Computed values

formula	system	functional	remark	result
amorphous In-Zn oxide (In:Zn = 5:1)	In atom (bonded to 5 O and 1 H; to 5 O without the defect; 2.33 Å from the defect) at interstitial H (charge -1; as H on metal; nearest metals In at 1.9 Å, In at 1.9 Å, In at 2.3 Å, In at 3.0 Å and Zn at 3.6 Å)	r2SCAN	not checked against measurements; a learned potential made the glass; usually not the lowest form at this charge; without the cell's charged background, about 0.2 eV higher per unit of positive charge; with the core hole its sign may differ	initial-state ΔBE(In 1s) vs. the In mean in the defect-free film 0.27 eV; initial-state In 1s core-level binding energy shift relative to the same atom in the defect-free structure 0.29 eV
β-Si3N4(10-10) with 4.5 NH2 and 4.5 NH per nm²	etch step (*N)2Si(OH)2 + H2O(g) → (*N)Si(OH)3 + *NH (H2O breaking the Si-N back bond; once the site has reacted with 1 H2O), 1.32 nm² cell	r²SCAN+rVV10	-	Si-O distance at the transition state (a bond that the reaction forms) 1.97 Å; N-H distance at the transition state (a bond that the reaction forms) 1.20 Å; oxygen–hydrogen separation in the transition state for the bond that breaks 1.33 Å; silicon–nitrogen separation in the transition state for the bond that breaks 1.96 Å; lower-bound value of the transition structure's imaginary frequency 821 cm^-1
the reaction W((CH3)3CN)2(N(CH3)2)2* → W(CH3C(CH2)(CH3)N)((CH3)3CN)(N(CH3)2)2* + H* on Si-terminated tetragonal WSi2(112)	-	RPBE//rev-vdW-DF2	this method puts whole depositions too far uphill	reaction energy E_rxn, non-interacting separate adsorbates -0.19 eV
unsupported 6-cation-layer (111) slab cleaved from ferroelectric o-Hf0.5Zr0.5O2 (Pca21)	polar axis c, Hf and Zr in alternate planes, with 1 × (OH⁻ added on the positive face and H⁺ added on the negative face), doped with 1 Sr for Hf and 1 O vacancy per 45 Å² cell, dopants in the middle layers	r²SCAN+rVV10	not checked against measurements; the doped film is only metastable; includes a rearrangement of a face	solution energy E_sol referenced to NaCl-type SrO and monoclinic HfO2 1.064 eV per Sr